Relaxed structures from a DFT study of Ru substituting for Al at the coincidence interface of Al-terminated θ-CuAl2(001) with Ta-terminated WC-type TaN(0001)

They can include metastable forms and reference structures, such as a clean host or a free molecule. Learned potentials proposed many of the starting structures, and made any amorphous part.

A periodic cell (Al61Cu31N45RuTa60), relaxed in r2SCAN with the first 48 atoms held:
198
Lattice="6.0007 6.0007 0 -12.0015 6.0007 0 -0.9272 -0.064 23.9931" pbc="T T T"
Cu -1.676 2.666 0.045
Cu 0.016 4.354 0.049
Al -8.408 5.082 0.227
Al -3.831 6.52 0.214
Al -1 6.489 0.239
Al 1.745 6.916 0.224
Al -7.107 9.763 0.186
Al -3.812 3.678 0.258
Al -6.543 7.135 0.324
Al -4.467 9.224 0.326
Al 0.644 2.031 0.43
Al 2.367 4.183 0.426
Al 4.484 6.301 0.42
Al -0.233 8.9 1.346
N -9.531 5.256 20.32
N -7.523 7.259 20.347
N -5.535 9.249 20.348
N -1.137 2.862 20.418
N -3.934 3.651 20.368
N -6.737 4.447 20.389
N 0.883 4.844 20.41
N -1.928 5.659 20.368
N -12.331 6.046 20.366
N -4.745 6.469 20.356
N 2.879 6.842 20.411
N 0.071 7.654 20.395
N -10.321 8.055 20.365
N -2.721 8.462 20.39
N -8.333 10.058 20.376
Ta -4.314 2.047 21.843
Ta -5.137 4.861 21.806
Ta -7.973 5.676 21.791
Ta -0.339 6.023 21.839
Ta -10.721 6.429 21.774
Ta -3.154 6.846 21.805
Ta -8.712 8.436 21.81
Ta -3.969 9.682 21.793
Ta -6.727 10.421 21.815
Ta -1.525 1.22 21.89
Ta 0.488 3.234 21.888
Ta -2.366 4.076 21.852
Ta 2.478 5.23 21.939
Ta -5.948 7.657 21.87
Ta -1.124 8.832 21.93
Cu -6.841 4.748 23.86
Cu -3.059 8.53 23.858
Cu -11.805 5.641 23.961
Cu -9.945 7.494 23.956
Cu -5.735 10.855 1.938
Cu -2.828 2.016 1.959
Cu 0.657 5.503 2.013
Cu -8.172 8.451 1.958
Cu -5.302 5.288 2.079
Cu -2.505 8.08 2.118
Al -1.04 3.742 2.422
Al -9.613 6.345 2.522
Al -0.506 1.103 2.989
Al 1.619 3.227 3.09
Al -7.651 4.442 3.296
Al -6.345 7.284 3.268
Al -4.426 9.198 3.314
Al -4.534 3.18 3.357
Al 2.567 6.171 3.378
Al -3.514 6.34 3.443
Al -0.45 7.253 3.414
Al -7.587 10.343 3.359
Cu -2.359 2.334 4.283
Cu -8.424 8.142 4.314
Cu -5.371 11.289 4.276
Cu 0.494 5.183 4.417
Cu -5.485 5.259 4.489
Cu -2.435 8.294 4.545
Al -3.299 4.362 5.399
Al 4.536 6.29 5.545
Al -10.459 7.294 5.467
Al -6.353 9.181 5.453
Al -6.358 3.197 5.604
Al 2.599 4.295 5.589
Al 1.517 7.254 5.618
Al -0.335 3.21 5.661
Al -7.447 6.158 5.718
Al -1.46 6.242 5.745
Al -3.423 10.255 5.782
Al -4.318 7.298 6
Cu -2.45 2.384 6.692
Cu -8.402 8.23 6.699
Cu -5.458 11.358 6.677
Cu -5.21 5.199 6.867
Cu 0.579 5.248 6.935
Cu -2.27 8.354 7.022
Cu -5.174 9.021 7.595
Al 1.623 3.178 7.935
Al 2.657 6.201 7.949
Al -7.48 10.268 7.907
Al -5.001 2.602 8.02
Al -7.254 4.393 7.963
Al -2.958 4.668 8.039
Al -9.367 6.239 7.962
Al -0.515 1.216 8.09
Al -0.966 6.643 8.441
Al -6.297 7.017 8.4
Cu -0.656 3.778 8.536
Ru -3.585 6.964 8.767
Cu -3.342 9.793 8.891
Cu -2.668 2.329 8.996
Cu -5.389 11.152 9.014
Cu -8.461 8.278 9.097
Cu -5.197 4.832 9.22
Al 0.711 4.835 10.734
Al -5.481 9.242 10.708
Al -1.191 2.873 10.841
Al -3.929 3.53 10.843
Al 3.665 4.055 10.788
Al -6.933 4.404 10.816
Al -2.116 5.665 10.757
Al 2.783 6.842 10.818
Al 0.011 7.653 10.831
Al -10.327 8.048 10.769
Al -2.755 8.373 10.81
Al -0.394 0.121 10.905
Al -9.598 5.273 10.863
Al -4.798 6.53 10.892
Al -7.502 7.17 10.917
Ta -1.558 1.247 13.121
Ta -4.366 2.024 13.115
Ta 0.454 3.241 13.083
Ta -2.358 4.053 13.101
Ta -5.158 4.83 13.118
Ta 2.442 5.237 13.083
Ta -7.948 5.636 13.117
Ta -0.367 6.035 13.109
Ta -10.736 6.446 13.119
Ta -5.949 7.664 13.111
Ta -8.744 8.449 13.135
Ta -1.153 8.829 13.107
Ta -3.948 9.634 13.123
Ta -6.738 10.442 13.102
Ta -3.145 6.835 13.155
N -1.153 2.853 14.577
N -3.959 3.648 14.578
N -6.755 4.445 14.583
N 0.849 4.848 14.568
N -9.552 5.254 14.582
N -1.95 5.648 14.595
N -12.356 6.055 14.576
N -4.761 6.446 14.584
N 2.843 6.845 14.581
N -7.551 7.253 14.584
N 0.039 7.644 14.585
N -10.353 8.062 14.582
N -2.75 8.452 14.591
N -5.553 9.259 14.586
N -8.358 10.063 14.575
Ta -1.546 1.249 16.027
Ta -4.346 2.044 16.028
Ta 0.454 3.25 16.022
Ta -2.345 4.044 16.026
Ta -5.145 4.844 16.022
Ta 2.455 5.25 16.024
Ta -7.944 5.649 16.02
Ta -0.343 6.044 16.028
Ta -10.747 6.453 16.017
Ta -3.144 6.846 16.028
Ta -5.945 7.649 16.02
Ta -8.745 8.453 16.02
Ta -1.143 8.845 16.029
Ta -3.944 9.65 16.019
Ta -6.747 10.454 16.017
N -1.142 2.852 17.488
N -3.942 3.647 17.482
N -6.742 4.446 17.478
N 0.86 4.85 17.489
N -9.543 5.253 17.465
N -1.939 5.648 17.483
N -12.349 6.056 17.474
N -4.744 6.451 17.476
N 2.858 6.85 17.49
N -7.542 7.254 17.469
N 0.059 7.649 17.488
N -10.347 8.059 17.473
N -2.738 8.451 17.48
N -5.544 9.254 17.469
N -8.347 10.059 17.477
Ta -4.335 2.046 18.945
Ta -2.333 4.048 18.94
Ta -5.135 4.847 18.928
Ta -7.932 5.648 18.914
Ta -0.33 6.049 18.944
Ta -10.738 6.454 18.911
Ta -3.132 6.85 18.929
Ta -5.934 7.651 18.922
Ta -8.735 8.454 18.922
Ta -3.932 9.649 18.915
Ta -6.737 10.452 18.923
Ta -1.535 1.252 18.952
Ta 0.464 3.251 18.951
Ta 2.466 5.25 18.954
Ta -1.132 8.848 18.951

A periodic cell (Al61Cu31N45RuTa60), relaxed in r2SCAN with the first 48 atoms held:
198
Lattice="6.0007 6.0007 0 -12.0015 6.0007 0 -0.9272 -0.064 23.9931" pbc="T T T"
Cu -1.676 2.666 0.045
Cu 0.016 4.354 0.049
Al -8.408 5.082 0.227
Al -3.831 6.52 0.214
Al -1 6.489 0.239
Al 1.745 6.916 0.224
Al -7.107 9.763 0.186
Al -3.812 3.678 0.258
Al -6.543 7.135 0.324
Al -4.467 9.224 0.326
Al 0.644 2.031 0.43
Al 2.367 4.183 0.426
Al 4.484 6.301 0.42
Al -0.233 8.9 1.346
N -9.531 5.256 20.32
N -7.523 7.259 20.347
N -5.535 9.249 20.348
N -1.137 2.862 20.418
N -3.934 3.651 20.368
N -6.737 4.447 20.389
N 0.883 4.844 20.41
N -1.928 5.659 20.368
N -12.331 6.046 20.366
N -4.745 6.469 20.356
N 2.879 6.842 20.411
N 0.071 7.654 20.395
N -10.321 8.055 20.365
N -2.721 8.462 20.39
N -8.333 10.058 20.376
Ta -4.314 2.047 21.843
Ta -5.137 4.861 21.806
Ta -7.973 5.676 21.791
Ta -0.339 6.023 21.839
Ta -10.721 6.429 21.774
Ta -3.154 6.846 21.805
Ta -8.712 8.436 21.81
Ta -3.969 9.682 21.793
Ta -6.727 10.421 21.815
Ta -1.525 1.22 21.89
Ta 0.488 3.234 21.888
Ta -2.366 4.076 21.852
Ta 2.478 5.23 21.939
Ta -5.948 7.657 21.87
Ta -1.124 8.832 21.93
Cu -6.841 4.748 23.86
Cu -3.059 8.53 23.858
Cu -11.805 5.641 23.961
Cu -9.945 7.494 23.956
Cu -5.769 10.886 1.935
Cu -2.84 2.03 1.964
Cu 0.643 5.507 2.01
Cu -8.197 8.451 1.952
Cu -5.33 5.326 2.067
Cu -2.566 8.059 2.092
Al -1.314 3.993 2.445
Al -9.658 6.357 2.524
Al -0.551 1.204 2.993
Al 1.504 3.234 3.048
Al -7.67 4.426 3.267
Al -3.239 6.04 3.326
Al -6.402 7.291 3.279
Al -4.463 9.229 3.273
Al -7.662 10.373 3.303
Al -4.556 3.214 3.358
Al 2.515 6.202 3.39
Al -0.469 7.267 3.419
Cu -2.442 2.321 4.322
Cu -8.532 8.141 4.288
Cu -5.451 11.311 4.263
Cu 0.456 5.191 4.405
Cu -5.486 5.28 4.45
Cu -2.482 8.26 4.48
Al -6.5 9.234 5.42
Al -3.36 4.355 5.477
Al 4.471 6.289 5.54
Al -10.568 7.304 5.466
Al -6.441 3.223 5.599
Al -0.427 3.221 5.633
Al 2.553 4.27 5.558
Al -7.553 6.116 5.65
Al 1.439 7.277 5.646
Al -4.527 7.363 5.587
Al -3.499 10.253 5.703
Al -1.499 6.236 5.756
Cu -2.519 2.36 6.725
Cu -8.506 8.182 6.681
Cu -5.54 11.334 6.669
Cu -5.299 5.257 6.822
Cu 0.558 5.212 6.874
Cu -2.446 8.302 6.944
Cu -5.166 8.965 7.452
Al 1.535 3.142 7.893
Al -7.571 10.21 7.87
Al -7.365 4.32 7.974
Al -9.478 6.191 7.961
Al 2.559 6.185 7.98
Al -0.572 1.196 8.096
Al -5.027 2.684 8.081
Al -2.986 4.609 8.136
Al -6.622 7.08 8.18
Al -0.884 6.635 8.376
Cu -0.69 3.821 8.569
Al -3.787 7.12 8.556
Cu -2.68 2.291 9.027
Cu -3.463 9.699 8.994
Cu -5.508 11.059 9.008
Cu -8.588 8.259 9.122
Cu -5.301 5.035 9.151
Ru -2.014 5.697 10.436
Al 1.62 2.115 10.8
Al -3.909 3.694 10.808
Al 3.679 4.073 10.766
Al -6.911 4.369 10.83
Al 0.585 4.866 10.766
Al -9.605 5.35 10.834
Al 2.729 6.839 10.816
Al -0.084 7.605 10.815
Al -5.459 9.23 10.758
Al -0.396 0.152 10.903
Al -1.222 2.928 10.867
Al -7.428 7.151 10.861
Al -2.653 8.262 10.861
Al -4.67 6.432 10.964
Ta -1.563 1.251 13.118
Ta -4.375 2.05 13.093
Ta 0.463 3.239 13.105
Ta -2.345 4.059 13.126
Ta 2.444 5.24 13.069
Ta -7.936 5.649 13.1
Ta -0.361 6.04 13.13
Ta -10.735 6.452 13.116
Ta -3.116 6.82 13.15
Ta -5.927 7.655 13.096
Ta -8.734 8.454 13.125
Ta -1.137 8.847 13.14
Ta -3.92 9.636 13.121
Ta -6.727 10.443 13.105
Ta -5.155 4.832 13.153
N -1.15 2.854 14.583
N -3.951 3.651 14.589
N -6.752 4.455 14.603
N 0.853 4.85 14.574
N -9.544 5.256 14.576
N -1.942 5.65 14.602
N -12.349 6.058 14.576
N -4.745 6.451 14.591
N 2.842 6.85 14.574
N -7.539 7.258 14.576
N 0.048 7.649 14.595
N -10.342 8.063 14.584
N -2.738 8.448 14.597
N -5.538 9.261 14.577
N -8.35 10.061 14.569
Ta -1.542 1.249 16.026
Ta -4.34 2.045 16.028
Ta 0.461 3.25 16.026
Ta -2.339 4.045 16.032
Ta -5.138 4.848 16.032
Ta 2.46 5.251 16.021
Ta -7.938 5.653 16.018
Ta -0.335 6.046 16.035
Ta -10.741 6.455 16.016
Ta -3.137 6.848 16.035
Ta -5.936 7.653 16.018
Ta -8.738 8.455 16.017
Ta -1.137 8.848 16.039
Ta -3.937 9.652 16.017
Ta -6.741 10.455 16.014
N -1.138 2.851 17.49
N -3.938 3.647 17.486
N -6.739 4.45 17.483
N 0.865 4.851 17.491
N -9.539 5.255 17.463
N -1.935 5.649 17.488
N -12.345 6.057 17.472
N -4.74 6.454 17.479
N 2.862 6.85 17.489
N -7.537 7.256 17.467
N 0.064 7.65 17.492
N -10.341 8.06 17.473
N -2.734 8.453 17.483
N -5.54 9.256 17.467
N -8.342 10.059 17.474
Ta -4.332 2.046 18.946
Ta -2.331 4.048 18.943
Ta -5.133 4.848 18.932
Ta -7.931 5.65 18.914
Ta -0.328 6.049 18.947
Ta -10.735 6.454 18.911
Ta -3.13 6.851 18.932
Ta -5.932 7.652 18.922
Ta -8.733 8.454 18.921
Ta -3.93 9.651 18.915
Ta -6.735 10.453 18.922
Ta -1.533 1.252 18.952
Ta 0.467 3.251 18.952
Ta 2.469 5.251 18.953
Ta -1.13 8.85 18.954

A periodic cell (Al61Cu31N45RuTa60), relaxed in r2SCAN with the first 48 atoms held:
198
Lattice="6.0007 6.0007 0 -12.0015 6.0007 0 -0.9272 -0.064 23.9931" pbc="T T T"
Cu -1.676 2.666 0.045
Cu 0.016 4.354 0.049
Al -8.408 5.082 0.227
Al -3.831 6.52 0.214
Al -1 6.489 0.239
Al 1.745 6.916 0.224
Al -7.107 9.763 0.186
Al -3.812 3.678 0.258
Al -6.543 7.135 0.324
Al -4.467 9.224 0.326
Al 0.644 2.031 0.43
Al 2.367 4.183 0.426
Al 4.484 6.301 0.42
Al -0.233 8.9 1.346
N -9.531 5.256 20.32
N -7.523 7.259 20.347
N -5.535 9.249 20.348
N -1.137 2.862 20.418
N -3.934 3.651 20.368
N -6.737 4.447 20.389
N 0.883 4.844 20.41
N -1.928 5.659 20.368
N -12.331 6.046 20.366
N -4.745 6.469 20.356
N 2.879 6.842 20.411
N 0.071 7.654 20.395
N -10.321 8.055 20.365
N -2.721 8.462 20.39
N -8.333 10.058 20.376
Ta -4.314 2.047 21.843
Ta -5.137 4.861 21.806
Ta -7.973 5.676 21.791
Ta -0.339 6.023 21.839
Ta -10.721 6.429 21.774
Ta -3.154 6.846 21.805
Ta -8.712 8.436 21.81
Ta -3.969 9.682 21.793
Ta -6.727 10.421 21.815
Ta -1.525 1.22 21.89
Ta 0.488 3.234 21.888
Ta -2.366 4.076 21.852
Ta 2.478 5.23 21.939
Ta -5.948 7.657 21.87
Ta -1.124 8.832 21.93
Cu -6.841 4.748 23.86
Cu -3.059 8.53 23.858
Cu -11.805 5.641 23.961
Cu -9.945 7.494 23.956
Cu -8.163 8.426 1.94
Cu -5.726 10.834 1.935
Cu -2.814 1.999 1.957
Cu 0.62 5.498 2.01
Cu -5.291 5.301 2.053
Cu -2.499 8.08 2.133
Al -1.332 3.995 2.505
Al -9.637 6.335 2.538
Al -0.508 1.173 2.984
Al 1.532 3.211 3.029
Al -4.526 3.193 3.346
Al -7.64 4.398 3.281
Al -3.223 6.071 3.3
Al -6.333 7.284 3.25
Al -4.393 9.2 3.318
Al -7.636 10.35 3.288
Al 2.509 6.164 3.36
Al -0.439 7.252 3.478
Cu -2.439 2.256 4.301
Cu -8.467 8.111 4.265
Cu -5.435 11.262 4.257
Cu 0.457 5.163 4.403
Cu -5.438 5.273 4.431
Cu -2.418 8.211 4.57
Al -3.257 4.362 5.405
Al -10.458 7.195 5.384
Al -6.451 9.221 5.414
Al -0.371 3.082 5.465
Al 2.577 4.208 5.516
Al 4.489 6.227 5.507
Al -6.354 3.239 5.562
Al -7.492 6.095 5.629
Al -4.461 7.351 5.605
Al 1.485 7.211 5.674
Al -3.453 10.194 5.788
Al -1.382 6.251 6.043
Cu -2.457 2.31 6.687
Cu -8.413 8.155 6.652
Cu -5.528 11.313 6.683
Cu 0.595 4.965 6.82
Cu -5.204 5.297 6.804
Cu -2.186 8.348 7.097
Cu -5.14 8.916 7.452
Al 1.477 2.832 7.731
Al -7.736 10.306 7.811
Al -7.308 4.479 7.968
Al -2.785 4.643 8.005
Al -9.483 6.2 7.996
Al 0.52 8.436 8.062
Al -0.778 1.039 8.187
Al -6.554 7.082 8.233
Al 2.081 6.169 8.3
Cu -0.679 3.519 8.48
Al -3.613 7.084 8.572
Ru -0.746 6.253 8.711
Cu -3.436 9.755 8.908
Cu -2.903 2.331 8.964
Cu -5.588 10.972 9.004
Cu -5.134 4.909 9.124
Cu -8.589 8.295 9.076
Al 0.66 4.908 10.652
Al 1.633 2.093 10.767
Al -1.242 2.838 10.819
Al -3.958 3.596 10.846
Al 3.653 4.079 10.756
Al -6.862 4.422 10.811
Al -9.603 5.299 10.834
Al -2.027 5.682 10.793
Al -0.049 7.646 10.771
Al -5.483 9.257 10.796
Al -0.381 0.13 10.915
Al -4.78 6.502 10.916
Al 2.817 6.87 10.866
Al -7.501 7.199 10.871
Al -2.729 8.422 10.876
Ta -1.55 1.253 13.131
Ta -4.365 2.042 13.106
Ta 0.454 3.26 13.07
Ta -2.344 4.058 13.097
Ta -5.147 4.85 13.144
Ta 2.443 5.251 13.074
Ta -7.94 5.654 13.098
Ta -0.345 6.048 13.142
Ta -10.733 6.464 13.108
Ta -3.139 6.852 13.138
Ta -5.941 7.668 13.11
Ta -8.743 8.466 13.123
Ta -1.144 8.848 13.115
Ta -3.941 9.659 13.14
Ta -6.743 10.453 13.111
N -1.147 2.865 14.576
N -3.952 3.658 14.582
N -6.752 4.461 14.587
N 0.855 4.856 14.573
N -9.547 5.269 14.58
N -1.949 5.662 14.591
N -12.348 6.063 14.579
N -4.753 6.462 14.593
N 2.844 6.855 14.579
N -7.546 7.265 14.578
N 0.043 7.662 14.594
N -10.351 8.074 14.574
N -2.743 8.461 14.592
N -5.551 9.27 14.587
N -8.355 10.07 14.575
Ta -1.543 1.257 16.029
Ta -4.342 2.053 16.028
Ta 0.458 3.257 16.02
Ta -2.341 4.053 16.026
Ta -5.14 4.853 16.027
Ta 2.458 5.257 16.023
Ta -7.94 5.659 16.017
Ta -0.339 6.053 16.03
Ta -10.744 6.462 16.015
Ta -3.14 6.854 16.031
Ta -5.941 7.658 16.021
Ta -8.742 8.461 16.016
Ta -1.139 8.855 16.032
Ta -3.94 9.659 16.021
Ta -6.744 10.462 16.019
N -1.139 2.857 17.488
N -3.938 3.652 17.484
N -6.74 4.453 17.48
N 0.862 4.855 17.489
N -9.54 5.26 17.464
N -1.937 5.654 17.485
N -12.346 6.062 17.474
N -4.741 6.458 17.478
N 2.861 6.855 17.49
N -7.54 7.26 17.468
N 0.062 7.655 17.489
N -10.344 8.065 17.472
N -2.735 8.457 17.481
N -5.542 9.26 17.47
N -8.345 10.064 17.476
Ta -4.333 2.048 18.945
Ta -2.332 4.051 18.941
Ta -5.134 4.85 18.93
Ta -7.931 5.652 18.913
Ta -0.329 6.052 18.945
Ta -10.736 6.457 18.911
Ta -3.131 6.854 18.93
Ta -5.933 7.654 18.922
Ta -8.734 8.457 18.921
Ta -3.93 9.653 18.915
Ta -6.736 10.455 18.923
Ta -1.534 1.255 18.952
Ta 0.466 3.254 18.95
Ta 2.467 5.253 18.954
Ta -1.131 8.852 18.952

A periodic cell (Al61Cu31N45RuTa60), relaxed in r2SCAN with the first 48 atoms held:
198
Lattice="6.0007 6.0007 0 -12.0015 6.0007 0 -0.9272 -0.064 23.9931" pbc="T T T"
Cu -1.676 2.666 0.045
Cu 0.016 4.354 0.049
Al -8.408 5.082 0.227
Al -3.831 6.52 0.214
Al -1 6.489 0.239
Al 1.745 6.916 0.224
Al -7.107 9.763 0.186
Al -3.812 3.678 0.258
Al -6.543 7.135 0.324
Al -4.467 9.224 0.326
Al 0.644 2.031 0.43
Al 2.367 4.183 0.426
Al 4.484 6.301 0.42
Al -0.233 8.9 1.346
N -9.531 5.256 20.32
N -7.523 7.259 20.347
N -5.535 9.249 20.348
N -1.137 2.862 20.418
N -3.934 3.651 20.368
N -6.737 4.447 20.389
N 0.883 4.844 20.41
N -1.928 5.659 20.368
N -12.331 6.046 20.366
N -4.745 6.469 20.356
N 2.879 6.842 20.411
N 0.071 7.654 20.395
N -10.321 8.055 20.365
N -2.721 8.462 20.39
N -8.333 10.058 20.376
Ta -4.314 2.047 21.843
Ta -5.137 4.861 21.806
Ta -7.973 5.676 21.791
Ta -0.339 6.023 21.839
Ta -10.721 6.429 21.774
Ta -3.154 6.846 21.805
Ta -8.712 8.436 21.81
Ta -3.969 9.682 21.793
Ta -6.727 10.421 21.815
Ta -1.525 1.22 21.89
Ta 0.488 3.234 21.888
Ta -2.366 4.076 21.852
Ta 2.478 5.23 21.939
Ta -5.948 7.657 21.87
Ta -1.124 8.832 21.93
Cu -6.841 4.748 23.86
Cu -3.059 8.53 23.858
Cu -11.805 5.641 23.961
Cu -9.945 7.494 23.956
Cu -8.273 8.47 1.945
Cu -5.853 10.933 1.939
Cu -2.891 2.03 1.98
Cu 0.55 5.551 1.999
Cu -5.426 5.355 2.071
Cu -2.663 8.118 2.088
Al -1.403 4.007 2.455
Al -9.768 6.371 2.525
Al -0.653 1.243 3.028
Al 1.383 3.256 2.994
Al -7.802 4.424 3.225
Al 4.196 4.404 3.278
Al -3.372 6.087 3.325
Al -6.546 7.295 3.286
Al -4.609 9.236 3.266
Al -4.654 3.222 3.367
Al 2.341 6.234 3.442
Al -0.587 7.311 3.436
Cu -8.705 8.159 4.269
Cu -5.647 11.282 4.283
Cu -2.627 2.303 4.362
Cu 0.23 5.159 4.357
Cu -5.674 5.277 4.431
Cu -2.641 8.3 4.48
Al -10.718 7.247 5.412
Al -6.733 9.238 5.429
Al 2.282 4.228 5.522
Al -3.541 4.371 5.465
Al 4.244 6.256 5.513
Al -4.714 7.396 5.543
Al -0.602 3.124 5.595
Al -6.621 3.241 5.612
Al -7.772 6.158 5.596
Al -1.728 6.29 5.718
Al 1.23 7.241 5.748
Al -3.698 10.307 5.701
Cu -8.804 8.207 6.7
Cu -5.806 11.386 6.713
Cu -2.732 2.351 6.753
Cu 0.225 5.144 6.799
Cu -5.506 5.283 6.785
Cu -2.591 8.374 6.969
Cu -5.294 9.054 7.361
Al 4.006 4.343 7.775
Al -7.628 4.526 7.956
Al -6.819 7.224 8.004
Al -5.395 2.844 8.138
Al 1.342 3.327 8.143
Al -3.225 4.679 8.117
Al -9.852 6.264 8.076
Al -1.031 1.043 8.275
Cu -1.056 3.565 8.303
Al 1.758 6.213 8.378
Al -1.144 6.607 8.363
Al -4.069 7.222 8.473
Cu -3.661 9.736 9.007
Cu -5.93 10.859 9.034
Cu -3.115 2.312 9.05
Cu -5.485 5.256 9.117
Cu -8.705 8.27 9.132
Ru 0.261 7.442 10.364
Al 1.632 2.102 10.84
Al -1.227 2.875 10.768
Al -4.17 3.613 10.823
Al -6.849 4.329 10.826
Al 0.882 4.925 10.786
Al -9.565 5.361 10.836
Al -1.804 5.699 10.819
Al -7.378 7.124 10.797
Al -2.514 8.276 10.764
Al -5.427 9.227 10.83
Al -8.254 10.107 10.751
Al -0.327 0.18 10.942
Al 2.806 6.816 10.908
Al -4.645 6.495 10.953
Ta -1.518 1.27 13.13
Ta -4.322 2.036 13.132
Ta 0.49 3.262 13.088
Ta -2.317 4.067 13.082
Ta 2.517 5.225 13.113
Ta -7.896 5.649 13.089
Ta -0.282 6.055 13.12
Ta -10.69 6.453 13.126
Ta -3.093 6.842 13.137
Ta -5.903 7.662 13.103
Ta -8.693 8.455 13.12
Ta -1.083 8.828 13.097
Ta -3.873 9.641 13.119
Ta -6.686 10.455 13.13
Ta -5.106 4.85 13.153
N -1.12 2.87 14.581
N -3.92 3.657 14.587
N -6.717 4.451 14.581
N 0.893 4.855 14.581
N -9.512 5.257 14.577
N -1.906 5.658 14.584
N -12.316 6.063 14.588
N -4.717 6.463 14.597
N 2.883 6.853 14.59
N -7.512 7.26 14.576
N 0.091 7.649 14.591
N -10.312 8.071 14.579
N -2.7 8.451 14.584
N -5.504 9.264 14.579
N -8.308 10.056 14.588
Ta -1.515 1.256 16.032
Ta -4.312 2.05 16.034
Ta 0.485 3.255 16.025
Ta -2.314 4.052 16.025
Ta -5.114 4.851 16.029
Ta 2.488 5.253 16.033
Ta -7.913 5.652 16.014
Ta -0.311 6.048 16.031
Ta -10.716 6.458 16.02
Ta -3.111 6.851 16.029
Ta -5.912 7.654 16.019
Ta -8.713 8.455 16.02
Ta -1.11 8.85 16.026
Ta -3.91 9.653 16.016
Ta -6.712 10.457 16.023
N -1.121 2.857 17.49
N -3.919 3.652 17.485
N -6.722 4.45 17.478
N 0.881 4.853 17.492
N -9.52 5.255 17.462
N -1.917 5.653 17.484
N -12.326 6.06 17.476
N -4.721 6.456 17.477
N 2.881 6.853 17.495
N -7.52 7.256 17.467
N 0.08 7.653 17.489
N -10.325 8.062 17.474
N -2.714 8.455 17.478
N -5.52 9.256 17.469
N -8.324 10.06 17.479
Ta -4.323 2.047 18.947
Ta -2.322 4.05 18.941
Ta -5.124 4.849 18.929
Ta -7.921 5.649 18.913
Ta -0.319 6.051 18.946
Ta -10.726 6.455 18.912
Ta -3.12 6.853 18.929
Ta -5.923 7.653 18.922
Ta -8.723 8.455 18.923
Ta -3.92 9.651 18.914
Ta -6.725 10.454 18.924
Ta -1.524 1.254 18.954
Ta 0.476 3.252 18.952
Ta 2.477 5.252 18.957
Ta -1.121 8.85 18.951
